DFT results

PBEsol on HSE06 geometries predicts that the (Li_{Ga} + Liᵢ) complex in wurtzite GaN (No. 186) (charge 0, spin 1/2, about Cs symmetry, nucleus: Ga with 4 N at 1.94 to 1.95 Å, 4.36 Å from the atom with the most spin, mean of 2 alike) (remark: the isotropic part lacks core polarization) has an isotropic ⁶⁹Ga hyperfine coupling a of -11.9 MHz and an axial ⁶⁹Ga hyperfine coupling b (A∥ = a + 2b) of 1.23 MHz.